{"formula": "bare monoclinic HfO2(-111)", "case": "ordered monolayer of the thiol C11H22S (R-SH → RS* + H*, R = undec-10-enyl, H* on a surface anion)", "xc": "BEEF-vdW on rev-vdW-DF2 geometries", "remark": "this kind of calculation missed its lab check; at one density or more, protons moved, so the layer isn't quite the equation's product", "packing density with the lowest energy per molecule (out of 2.29 and 4.58) [molecules/nm²]": 2.29}
{"formula": "a-In-Zn-O (cation ratio In:Zn = 1:3)", "case": "O atom (of a hydroxyl; neighbours Zn at 1.95 Å (which has 4 O), Zn at 1.98 Å (4 O), In at 2.28 Å (4 O); H at 1.030 Å; 1.03 Å from the defect) at interstitial H (charge -1; as a hydroxyl; nearest metals Zn at 2.3 Å, Zn at 2.3 Å, Zn at 2.4 Å, Zn at 2.5 Å and Zn at 2.7 Å)", "xc": "r2SCAN ΔSCF", "remark": "a learned potential made the glass; it may ionize in a larger cell; metals trap two of the electrons, and in HSE06 such forms are almost never as stable as charge +1; includes a lasting rearrangement of the glass; without the cell's charged background, about 0.2 eV higher per unit of positive charge", "core-level O 1s binding-energy shift (relative to its element's mean in the defect-free film) [eV]": 0.57}
{"formula": "extra Na atom in H-free amorphous silicon oxycarbide with 9% C", "case": "q = +1, average of the lowest-energy sites of the cells", "xc": "r²SCAN", "remark": "this method missed its lab check; the glass is a bond-switching model", "distance from Na to its nearest atom [Å]": 2.41}
{"formula": "interstitial O in a stack of monoclinic HfO2(010) between Pt(111) electrodes", "case": "1.9 Å from the electrode's outer plane at interface 2, 9.4×10¹³ per cm²", "xc": "r²SCAN", "remark": "one site in one model; only its sign was checked against measurements", "shift of the electron barrier (positive if the effective work function rises) [eV]": 0.20}
{"formula": "amorphous oxide with a metal composition of In:Ga:Zn = 5:1:6", "case": "O atom (bonded to 3 In and 1 Zn; 1.64 Å from the defect) at interstitial H (charge -1; as a hydroxyl; nearest metals In at 2.5 Å, In at 2.6 Å, Zn at 2.6 Å, Zn at 2.7 Å and In at 2.9 Å)", "xc": "LAK on r2SCAN geometries", "remark": "such values missed their lab check; a learned potential made the glass; it may ionize in a larger cell; metals trap two of the electrons, and in HSE06 such forms are almost never as stable as charge +1; includes a lasting rearrangement of the glass", "quadrupole coupling C_Q of ¹⁷O [MHz]": -1.43}
{"formula": "gaseous TiBr3⁻", "case": "triplet, anion of: titanium tribromide", "xc": "ωB97X-D3(BJ)", "harmonic wavenumber (mode 1 of 6 in ascending order) [cm-1]": 52, "harmonic wavenumber (mode 2 of 6 in ascending order) [cm-1]": 56, "harmonic wavenumber (mode 3 of 6 in ascending order) [cm-1]": 82, "harmonic wavenumber (mode 4 of 6 in ascending order) [cm-1]": 175, "harmonic wavenumber (mode 5 of 6 in ascending order) [cm-1]": 293, "harmonic wavenumber (mode 6 of 6 in ascending order) [cm-1]": 326}
{"formula": "bare W(110)", "case": "reaction Ru(tmm)(CO)3 → Ru(tmm)(CO)3* (between the inhibitors; Ru(tmm)(CO)3 = tricarbonyl(trimethylenemethane)ruthenium) at a full inhibitor layer of ethanol (bound by EtOH → C2H5O* + ½ H2; 6.7 per nm²), less one molecule per cell,, 1.48 nm² cell", "xc": "rev-vdW-DF2//r2SCAN+rVV10", "remark": "not checked against measurements; the inhibitors move aside, over an unknown barrier; the reference layer relaxed to a lower form", "reaction energy (from the separated reactants to the adsorbed products) [eV]": -1.53}
{"formula": "a-SiO2 (4.1 OH/nm²)", "case": "reaction O-[C4H12NSi]* + Hf(MeCp)2Me(OMe) → O-Hf(MeCp)2(OMe)* + [C4H12NSi]Me (Hf(MeCp)2Me(OMe) = methoxo(methyl)bis(methylcyclopentadienyl)hafnium) at a full inhibitor layer of bis(dimethylamino)dimethylsilane (bound by SiMe2(NMe2)2 + H* → SiC4H12N* + C2H7N; 2.1 per nm²), 1.45 nm² slab cell, gas phase at 10 Pa", "xc": "transition-state theory on rev-vdW-DF2//r2SCAN+rVV10", "remark": "not checked against measurements; a higher saddle may lie on the way; an unconfirmed saddle; one patch of a glass that a learned potential made; the slab has a lower form; with estimated vibrations", "log10 of the net rate per site in s⁻¹, ignoring competing reactions (150 °C)": -26.9, "log10 of the net rate per site in s⁻¹, ignoring competing reactions (250 °C)": -22.2, "log10 of the net rate per site in s⁻¹, ignoring competing reactions (350 °C)": -19.0}
{"formula": "amorphous Ga-Zn oxide (Ga:Zn = 5:1)", "case": "Ga atom (bonded to 5 O at 1.90 to 1.99 Å) (the lower in coupling of 2 such), defect-free, quenched sample 2", "xc": "LAK on r2SCAN geometries", "remark": "such values missed their lab check; a learned potential made the glass", "quadrupole coupling C_Q of ⁷¹Ga [MHz]": -14.3}
{"formula": "bare TiN(100) surface", "case": "reaction [C5H7O2]* + Hf(NMe2)4 → NMe2* + [C5H7O2]Hf(NMe2)3* (Hf(NMe2)4 = tetrakis(dimethylamido)hafnium) at a full inhibitor layer of acetylacetone (enol) (bound by Hacac → C5H7O2* + ½ H2; 3.4 per nm²), less one molecule per cell,, 1.78 nm² slab cell, gas phase at 10 Pa", "xc": "transition-state theory on rev-vdW-DF2//r2SCAN+rVV10", "remark": "not checked against measurements; other bonds change too; with estimated vibrations", "log10 of the reverse rate constant in s⁻¹ (250 °C)": 1.7}
{"formula": "amorphous oxide with a metal composition of In:Ga:Zn = 10:1:1", "case": "O atom (bonded to 2 In and 1 Zn; 2.76 Å from the defect) at an O vacancy (charge 0; the missing O was bonded to 2 In and 1 Zn; nearest metals In at 1.7 Å, In at 1.9 Å, Zn at 2.1 Å, In at 3.4 Å and In at 3.5 Å)", "xc": "LAK on r2SCAN geometries", "remark": "such values missed their lab check; a learned potential made the glass; it may ionize in a larger cell", "quadrupole coupling C_Q of ¹⁷O [MHz]": 4.39}
{"formula": "a-InGaZnO4 (6.9 OH/nm²)", "case": "Cl atom (in Cl3HOTa; bonded to Ta) of the adsorbed product of the step O-TaCl4* + H2O → O-TaCl3(OH)* + HCl (earlier: TaCl5 binds at O-H and loses Cl as HCl), 0.86 nm⁻² coverage", "xc": "r2SCAN on r2SCAN+rVV10 geometries", "remark": "one small patch, and a learned potential made the glass; the surface is metastable, as it has a lower form; the product may have lower forms", "Bader charge of Cl (ground state) [e]": -0.58, "Bader charge of Cl (with the core hole, counting its charge) [e]": 0.10, "adsorbate's gain of Bader electrons with the core hole (which overstates the charge transfer)": 0.20}